TiSSe (P-3m1, No. 164) / LDA / electronic DOS g(E_F): 0.327 states/eV per atom
titanium(III) nitride (TiN), (110)-oriented surface, 4.5 Å film / PBE / electronic DOS g(E_F): 0.535 states/eV per atom
Ni2O3 (R-3c) / AM05 / electronic DOS g(E_F): 0.807 states/eV per atom / largest atomic spin magnetic moment: 0.000 μ_B
WCu (Cmme, No. 67), (110)-oriented surface, 10.2 Å film / PBE (remark: doubtful) / electronic DOS g(E_F): 0.611 states/eV per atom
nickel monosilicide (NiSi) (Pmmn, No. 59), (010)-oriented surface, 6.5 Å film / r2SCAN / electronic DOS g(E_F): 0.304 states/eV per atom
Li₂AgGe (R-3m, No. 166), (0001)-oriented surface, 14.4 Å film / rev-vdW-DF2 / electronic DOS g(E_F): 0.149 states/eV per atom
Si₂CGe (R3m, No. 160), (11-20)-oriented surface, 5.0 Å film / RPBE (remark: doubtful: the cells may differ in a second way, such as a distortion that only some of them made, so their differences needn't come from the stated change) / electronic DOS g(E_F): 0.307 states/eV per atom
ordered Ta₀.₅Nb₀.₅Sb (Imm2, No. 44) / LDA / electronic DOS g(E_F): 0.112 states/eV per atom
MnFeP₂Te₆ (R3, No. 146), two-dimensional structure, 2 layers / r2SCAN+rVV10 (remark: doubtful) / electronic DOS g(E_F): 0.336 states/eV per atom / electron spin polarization in an energy window around E_F: 17.02 % / largest atomic spin magnetic moment: 3.753 μ_B
CsK4 (C2/m), (010) surface, 11.0 Å film / WC (remark: doubtful) / electronic DOS g(E_F): 0.850 states/eV per atom
indium metal (In), (111)-oriented film, about 9 Å thick, with Sb for the outermost In / PBEsol (remark: doubtful) / electronic DOS g(E_F): 0.391 states/eV per atom
barium monosilicide (BaSi) (Cmcm, No. 63), (001)-oriented surface, 10.2 Å film / LDA / electronic DOS g(E_F): 0.713 states/eV per atom
alpha-MoSi2 (I4/mmm), (110) surface, 13.5 Å film / r2SCAN / electronic DOS g(E_F): 0.265 states/eV per atom
Mn₃Pt (P6₃/mmc, No. 194), (0001)-oriented surface, 7.9 Å film / r2SCAN (remark: doubtful) / electronic DOS g(E_F): 0.580 states/eV per atom
TaSe2 (P63/mmc), sheet, 3 layers / r2SCAN+D3(BJ)-ATM+SOC / electronic DOS g(E_F): 0.755 states/eV per atom
ScSbSTe₂ (R3m, No. 160) / PBEsol / electronic DOS g(E_F): 0.010 states/eV per atom